{"compound": "Ca3Al3Ge2TaO14", "space_group": "P321", "system": "point defect H_i", "method": "derived from HSE06, and from the study of a defect (r²SCAN, against HSE06's band edges)", "formation energy of H⁺ with the Fermi level at the H donor level [eV]": 1.78}
{"compound": "NiRuPt4", "space_group": "P3m1", "system": "(0001) surface, slab: large", "method": "RPBE", "O adsorption energy (RPBE) [eV]": 1.94, "ΔE_OH* (RPBE) [eV]": 1.20, "E_ads(O) − E_ads(OH) (RPBE) [eV]": 0.74}